Q: What does a mean-field microkinetic model on RPBE//rev-vdW-DF2 (worse than guessing on published processes) give for the Rh(acac)(CO)₂/O₂/CH₃OH thermal ALD process for Rh on Rh(111) (doses: 10 Pa for 2 s then 100 Pa for 10 s then 100 Pa for 10 s, with 5 s purges, acac: acetylacetonate) (remark: this model missed its lab check; depends on steps whose barriers are unknown; the model has no sink for the precursor's carbon, so any that stays limits growth; self-limited growth, with solid C favoured)?
A: The net Rh growth per cycle (200 °C) is 0.69 atoms/nm².